| Compound | Symmetry | System | Functional | Remark | Result |
|---|---|---|---|---|---|
| polar Pca2₁ Hf0.5Zr0.5O2 with cation-site fractions of 3.12% Lu and 3.12% Ta | - | stress-free cell, one SQS of composition Hf15Zr15LuTaO64, uniform +P to -P reversal, polar ↔ spacer layers | PBEsol | the same calculation in r2SCAN+rVV10 missed its lab check; another path to the same state is lower; real films switch at far lower fields | theoretical intrinsic coercivity from the steepest slope of the polarization-reversal path, forward 15.3 MV/cm; theoretical intrinsic coercivity from the steepest slope of the polarization-reversal path, backward 15.8 MV/cm |
| amorphous InGaZnO4 | - | O atom (neighbours Ga at 1.83 Å (which has 4 O), In at 2.07 Å (6 O), In at 2.13 Å (6 O)), defect-free, quenched sample 8, rearranged to a lower form, 1 eV broadening, energy scale calibrated to ZnO's measured peak | LAK with a full core hole on r2SCAN geometries | not checked against measurements; a learned potential made the glass | cross section at the 1st of 3 maxima in the O K-edge NEXAFS spectrum 0.73 Mb; O K-edge absorption cross section at the 2nd of 3 peaks 0.78 Mb; σ_abs at the 3rd of 3 O K-edge peaks 0.88 Mb |
| a-Al2O3 (7.2 OH/nm²) | - | octylphosphonic acid adsorbed, A = 2.22 nm² per cell | transition-state theory on optB88-vdW//r2SCAN+rVV10 | not checked against measurements; includes a surface proton's move; one patch of a glass that a learned potential made; the slab has a lower form | Arrhenius parameter E_a of molecular desorption at 250 °C 2.94 eV; common logarithm of k_des in s⁻¹ for the molecularly adsorbed species leaving intact at 150 °C -12.3; common logarithm of k_des in s⁻¹ for the molecularly adsorbed species leaving intact at 250 °C -5.6; common logarithm of k_des in s⁻¹ for the molecularly adsorbed species leaving intact at 350 °C -1.1; common logarithm of k_des in s⁻¹ for the molecularly adsorbed species leaving intact at 450 °C 2.2 |
| a-HfO2 (6.7 OH/nm²) | - | Mo(C6H6)2 adsorbed, A = 1.19 nm² per cell | ωB97M-V//r2SCAN+rVV10 | not checked against measurements; a structure isn't fully relaxed; one patch of a glass that a learned potential made | adsorption energy for molecular (undissociated) adsorption, negative if favorable -1.28 eV |
| T-phase (P42/nmc) ZrO2 (100) film with 8 layers of metal ions and vacuum on both sides | - | indexed with a = 3.6 Å, b = 3.6 Å, c = 5.2 Å, coverage of 1 H2O per 37 Å² on each surface | one-shot HSE06 on r2SCAN+rVV10 orbitals and geometries | not checked against measurements | total energy of the corresponding bulk phase relative to the bulk m-phase (P21/c) 96.6 meV per cation |
| Mo((CH3)3CN)Cl2* → MoCl2* + (CH3)3CN* on Mo(110) | - | - | harmonic transition-state theory on RPBE//rev-vdW-DF2 | - | 300 °C reverse rate constant per site at unit coverages, log10(k/s⁻¹) -2.8 |
| gaseous Mg(SH) | - | name: (sulfanyl)magnesium | ωB97M-V without VV10//ωB97X-D3(BJ) | - | total dipole moment 3.01 D |
| rock-salt niobium carbide | - | crystal structure from r2SCAN | PBEsol + Boltzmann transport with a constant mean free path | the same calculation in r2SCAN missed its lab check | ordinary Hall effect (OHE) coefficient at 295 K (weak field, negative for electrons) -0.873 ×10⁻¹⁰ m³/C |
| NiCuSb2 | P-3m1 | averaged over orientations, single crystal with fully diffuse surfaces | r2SCAN with spin–orbit coupling + a Boltzmann size-effect model | not checked against measurements; its bulk resistivity comes from a calculation that missed its lab check | electrical resistivity at T = 295 K for a square cross-section interconnect line with 5 nm width 34.9 uOhm cm; electrical resistivity at T = 295 K for a square cross-section interconnect line with 10 nm width 22.3 uOhm cm; electrical resistivity at T = 295 K for a square cross-section interconnect line with 20 nm width 15.9 uOhm cm; electrical resistivity at T = 295 K for a square cross-section interconnect line with 50 nm width 12.1 uOhm cm |
| electron-impact ion-pair formation from gas-phase SF4Cl giving SF4⁺ and Cl⁻ | - | - | B2GP-PLYP-D3(BJ)//ωB97X-D3(BJ) | not checked against measurements | thermodynamic threshold energy at 0 K 8.35 eV |
| V_O in amorphous In-Ga-Zn-O (In:Ga:Zn = 5:1:3 at. ratio) | - | O environment 2In + 2Zn, 7-site mean, E_F at the conduction band edge, with respect to ½O2 | HSE06 | a learned potential made the glass; not checked against measurements | formation energy of the defect in the +2 charge state 2.46 eV |
| alpha-quartz silica | P3221, No. 154 | Ir atom occupying a Si lattice site (Ir_Si), charge -3, spin 1, about C1 symmetry, nucleus: O with 1 Si at 1.56 Å and 1 Ir at 2.00 Å, 2.0 Å from the atom with the most spin | DD-PBE0 on HSE06 geometries | the ground state is unsure | ¹⁷O Fermi contact term 0.77 MHz; anisotropic part b of the ¹⁷O hyperfine interaction (A∥ = a_iso + 2b) -4.31 MHz; ¹⁷O C_Q -5.41 MHz; net spin within the atom's Voronoi cell 0.063 electrons |
| amorphous indium gallium zinc oxide with In:Ga:Zn = 2:2:1 | - | - | r2SCAN | a learned potential made the glass | fraction of 3-fold coordinated Zn atoms 3 %; fraction of 4-fold coordinated Zn atoms 71 %; fraction of 5-fold coordinated Zn atoms 24 %; fraction of 6-fold coordinated Zn atoms 2 % |
| (0001)-oriented wurtzite Al0.67Sc0.33N between shorted (111)-oriented platinum electrodes | - | 8 cation planes thick, ordered alloy with zigzag chains of the rarer cation, at +2% biaxial strain, fcc Pt strained to fit the film, abrupt single-domain model, planes counted from the interface that the polarization points away from | r2SCAN+rVV10 | not checked against measurements | DOS(E_F) of cation plane 7 0.011 per eV per cation; DOS(E_F) of cation plane 8 0.021 per eV per cation |
| electron-impact ion-pair formation from gas-phase MgF(OH) giving Mg(OH)⁺ and F⁻ | - | - | r2SCAN-D4//ωB97X-D3(BJ) | not checked against measurements | thermodynamic threshold energy at 0 K 10.10 eV |
| gas-phase formation of SiHCl2NHC(CH3)3 and H2 from SiH2Cl2 and (CH3)3CNH2 by protonolysis | - | - | PW6B95-D3(BJ)//ωB97X-D3(BJ) | the same calculation in ωB97M-V missed its lab check on activation energies | enthalpic barrier at 298 K from infinitely separated reactants along the singlet reaction path 126.8 kJ/mol |
| PdAl | P213, No. 198 | Al self-interstitial (Al_i), in an interstitial hole (non-split), lowest formation energy among the sites found | PBEsol + dilute-defect thermodynamics with r2SCAN vibrations | not checked against measurements | log₁₀ of the thermal-equilibrium defect concentration per lattice site at 400 °C at exact stoichiometry -25.1; log10 c_eq (per lattice site) at 400 °C, Al-rich by 0.2 at.% -20.9; log10 c_eq (per lattice site) at 400 °C, Pd-rich by 0.2 at.% -29.3 |
| copper | Fm-3m, No. 225 | Mn_Cu + C_i defect complex, cell with 108 lattice sites, defect–defect distance 4.05 Å, 1 bridging host atom, C 6-fold coordinated to Cu | r2SCAN | - | relaxation volume change ΔV_rel on pairing 0.0 Å^3; max. displacement of a matrix atom 0.14 Å; net Bader charge of manganese 0.72 e; closest Mn-Cu contact 2.53 Å; displacement of Mn from the ideal lattice site 0.03 Å; net Bader charge of carbon -0.94 e |
| polar Pca2₁ Hf0.5Zr0.5O2 with cation-site fractions of 6.25% La and 6.25% Ta | - | fully relaxed, single Hf14Zr14La2Ta2O64 SQS | PBEsol | not checked against measurements | orientationally averaged ε_∞ 5.37 |
| NH4⁺-assisted cleavage by F⁻ of the Si–O bond in a SiF3-OSiH3 cluster representing SiO2 in water | - | associative mechanism, 3 additional explicit waters, preformed etchant complex at 1 mol/L | LC-ωPBE-D3(BJ)/SMD//B3LYP-D4 | this method missed its lab check; the change with temperature is unreliable | log10 of the Eyring rate constant per bond (s⁻¹) at 80 °C and 1 M preassociated etchant 6.3 |
| 4H-silicon carbide | - | C self-interstitial (C_i), minimum-energy configuration at every charge state | HSE06 | the spin is unsure; not checked against measurements | relaxation volume of the defect with charge 0 13.1 Å^3; strain derivative of the formation energy in charge state 0 under tensile biaxial strain in the (001) plane -364 meV/%; rate of change of the formation energy with uniaxial-stress tensile strain along [100], q = 0, lowest value over orientations -196 meV/%; highest slope of formation energy vs. tensile strain among defect orientations, uniaxial stress along [100], charge 0 -40 meV/% |
| gas-phase Ru(CO)2(PF3) fragmentation yielding Ru(CO)(PF3) and CO | - | - | B2GP-PLYP-D3(BJ)//ωB97X-D3(BJ) | not checked against measurements; a ground state's spin is unsure | bond dissociation energy at 0 K 1.78 eV |
| C6H6/γ-TiAl(110) (Al-terminated) | - | in-plane cell area 1.37 nm² | r2SCAN+rVV10//rev-vdW-DF2 | not checked against measurements; at best metastable in rev-vdW-DF2; a forced packing, past saturation; the slab's lower magnetic state isn't used | coverage-averaged adsorption energy at 4.4/nm², per adsorbate, negative when stable 1.26 eV |
| isolated neutral S–Cr atom pair | - | lowest potential curve found, separated-atom asymptote set to zero | scalar-relativistic LDA | not checked against measurements | V(r = 1.1 Å) 37.72 eV; V(r = 1.2 Å) 22.88 eV; V(r = 1.3 Å) 12.74 eV; V(r = 1.4 Å) 6.126 eV; V(r = 1.5 Å) 1.836 eV; V(r = 1.6 Å) -0.853 eV |
| initially bare Si0.5Ge0.5(100), with buckled dimers (p(2×2)), after adsorbing 3.3 HCl per nm² | - | surface area of 1.23 nm² per cell | r2SCAN+rVV10 | one random arrangement of the alloy; this method missed its lab check on level shifts | valence-band maximum (VBM) of the upper half-slab on the absolute vacuum scale -5.68 eV; lowest empty level of the top half of the slab, measured from vacuum -4.29 eV |
| pristine Ir(111) | - | O atom (in OH; bonded to H, and to 2 Ir of the surface) of the adsorbed product of the step H2O → OH* + H* (H2O dissociates at a bond to H), at a coverage of 0.98/nm² | PBEsol ΔSCF on r2SCAN+rVV10 geometries | not checked against measurements; the product may have lower forms | ΔBE(O 1s) vs. O bonded to 2 H in gas-phase H2O, after adding the work function Φ of the adsorbate-free surface -3.44 eV |
| gas-phase reaction Sb(vinyl)3 → SbH(vinyl)2 + C2H2 | - | - | r2SCAN-D4//PBE0-D3(BJ) | not checked against measurements | single-step enthalpy barrier at 298 K 274.0 kJ/mol |
| amorphous WO3 with 4.1 OH per nm² (a model of tungsten's native oxide) | - | reaction HfCp2Cl2 → Hf(C5H5)2Cl* + Cl* (HfCp2Cl2 = dichlorobis(cyclopentadienyl)hafnium), 1.46 nm² cell, gas at 10 Pa | transition-state theory on HSE06-D3(BJ)//r2SCAN+rVV10 | r2SCAN+rVV10 missed its lab check on sticking probabilities; a lower path may exist; one patch of a glass that a learned potential made; with estimated vibrations | log10(k/s⁻¹) from the adsorbed state at 250 °C 8.1 |
| fifth transition state in the aqueous cleavage of the Si-N bond of Si(NH2)3-N(CH3)2 (a cluster model of SiCN) by water (helped by H3PO4) | - | 3 further explicit waters, etchant at 1 mol/L, associative path; at this point: H transfer | ωB97M-V/SMD//B3LYP-D4 | - | WBI of the Si–N bond to the leaving group 0.44; IAO partial charge of the central Si 1.74 e; IAO atomic charge on the departing N atom -0.48 e |
| polar Pca2₁ Hf0.5Zr0.5O2 with cation-site fractions of 12.5% Ga and 12.5% Nb | - | stress-free cell, one SQS of composition Hf12Zr12Ga4Nb4O64, uniform +P to -P reversal, polar ↔ spacer layers | r2SCAN | the same calculation in r2SCAN+rVV10 missed its lab check; another path to the same state is lower; real films switch at far lower fields | theoretical intrinsic coercivity from the steepest slope of the polarization-reversal path, forward 7.9 MV/cm; theoretical intrinsic coercivity from the steepest slope of the polarization-reversal path, backward 2.7 MV/cm |
| 2H-molybdenum disulfide | - | F-H pair (F_S–H_i), 2H polytype, at the measured lattice, charge 0, atom: Mo with 1 H at 1.64 Å and 5 S at 2.38 to 2.39 Å, 1.6 Å from the defect | r2SCAN | - | ground-state Bader charge of Mo 1.18 e; Bader charge difference Δq of Mo (defective minus pristine crystal) -0.08 e |
| wurtzite gallium nitride | - | Pt atom occupying a Ga lattice site (Pt_Ga), spin-polarized, total moment 3 μB at charge state 0 and 2 μB at charge state -1 | HISS | the carrier changes its orbital on the way; such barriers missed their lab check, and real ones can be far lower | E_b (Marcus), electron capture, q = 0 0.23 eV; classical hole capture barrier at charge -1 from the configuration coordinate diagram 2.05 eV; Marcus-theory energy barrier to hole capture, initial charge -1 1.89 eV |